{"formula": "SnSb2Te", "sg": "R-3m, #166", "xc": "r²SCAN+rVV10", "ΔH_f [eV atom⁻¹]": -0.1}